Computed values

Within CHGNet 0.3.0 (machine-learned potential), AuAg2 [C2/m] (-2.25% biaxial strain in the (001) plane) (remark: without LO-TO splitting) is found to have a top optical phonon of 137 cm⁻¹.
Within HSE06, Ta2AlC MAX phase [P63/mmc] (-1.2% biaxial strain in the (10-10) plane) (remark: without LO-TO splitting) is found to have a top optical phonon of 713 cm⁻¹.